DFT results

At the HSE06 level, a C interstitial defect (Cᵢ) in wurtzite aluminum nitride (P6₃mc) (charge 0, spin 1, about Cs symmetry, nucleus: Al with 4 N at 1.81 to 1.87 Å, 2.81 Å from the atom with the most spin) (remark: the ground state is unsure; the isotropic part lacks core polarization) shows a smallest-magnitude principal component of A(²⁷Al) of 35.6 MHz, an intermediate-magnitude principal value of the ²⁷Al hyperfine tensor of 36.9 MHz and a largest-magnitude principal component of A(²⁷Al) of 48.0 MHz.
According to HSE06, Ga at the Al position (Ga_{Al}) in corundum (aluminum oxide) (charge +1, spin 1/2, about C1 symmetry, nucleus: Al with 6 O at 1.82 to 2.00 Å, 1.85 Å from the atom with the most spin) (remark: the isotropic part lacks core polarization) has a smallest-magnitude principal component of A(²⁷Al) of -25.1 MHz, an intermediate-magnitude principal value of the ²⁷Al hyperfine tensor of -27.4 MHz and a largest-magnitude principal component of A(²⁷Al) of -27.6 MHz.